## HfSi [Pnma, #62], ideal stoichiometry
RPBE + transition-state theory with r2SCAN vibrations results
remark: the same calculation in r2SCAN missed its lab check on diffusion in compounds; a lower path may exist
E_a of the net-transport (non-tracer) diffusivity of Hf along a at 300 °C: 5.51 eV
log10 of the mass-transport (non-tracer) diffusion coefficient of Hf along the a axis in cm²/s at 100 °C: -74.2
log10 of the mass-transport (non-tracer) diffusion coefficient of Hf along the a axis in cm²/s at 300 °C: -48.2
log10 of the mass-transport (non-tracer) diffusion coefficient of Hf along the a axis in cm²/s at 400 °C: -41.0

## AlHf [Cmcm, #63], off-stoichiometric, +0.2 at.% Al
RPBE + transition-state theory with r2SCAN vibrations results
remark: the same calculation in r2SCAN missed its lab check on diffusion in compounds; a lower path may exist
E_a of the net-transport (non-tracer) diffusivity of Hf along a at 300 °C: 3.62 eV
log10 of the mass-transport (non-tracer) diffusion coefficient of Hf along the a axis in cm²/s at 100 °C: -51.7
log10 of the mass-transport (non-tracer) diffusion coefficient of Hf along the a axis in cm²/s at 300 °C: -34.9
log10 of the mass-transport (non-tracer) diffusion coefficient of Hf along the a axis in cm²/s at 400 °C: -30.1